Computed values

Compound; Space group; System; Functional; Remark; Result
non-crystalline In–Ga–Zn oxide with [In]:[Ga]:[Zn] = 1:1:4; -; "O atom (neighbours Ga at 1.96 Å (which has 4 O), Zn at 1.97 Å (4 O), Zn at 2.14 Å (4 O), Zn at 2.14 Å (4 O); 1.78 Å from the defect) at an O vacancy (charge +2; the missing O was bonded to 1 Ga and 3 Zn; nearest metals Ga at 1.8 Å, Zn at 2.0 Å, Zn at 2.3 Å, Zn at 2.5 Å and Ga at 2.9 Å), 1 eV line broadening, absolute energy scale set by the measured peak of ZnO"; r2SCAN with a full core hole; "not checked against measurements; a learned potential made the glass"; O K-edge XAS cross section at the maximum of the sole peak 1.22 Mb
bare ruthenium (0001) substrate; -; "band of the N-N stretch of NH2 bonded to N and Ru (mixed with the skeletal bend at Ru bonded to N and 9 Ru; one mode per cell) at the reacting site after the step N2H4 → NHNH2* + H* (N2H4 dissociates at a bond to H), computational cell 1.0 nm² in area"; r2SCAN+rVV10; "not checked against measurements; the product may have lower forms"; infrared band strength per cell for out-of-plane polarisation 2.9 km/mol
reaction Co(acac)2* → Co(CH3C(O)CHC(CH2)O)(acac)* + H* on Si-terminated CoSi2(111) precovered with 4.7 I per nm²; -; 1.49 nm² cell, acac: acetylacetonate; harmonic transition-state theory on RPBE//rev-vdW-DF2; "the layer rearranges into a higher form than its reference, and a lower one may exist; may be too fast, as any rise to the separated fragments isn't counted"; log10(reaction probability per collision from the gas) at 300 °C, site blocking by the layer ignored -32.6
TiRu; Pm3̄m, #221; C bound to the Ti vacancy, 4 Ru and 1 Ti around C, counting the energy to form the vacancy, diamond as the C source, removed Ti placed in a pure Ti reservoir; r2SCAN; not checked against measurements; solution energy E_sol excluding zero-point energy 4.93 eV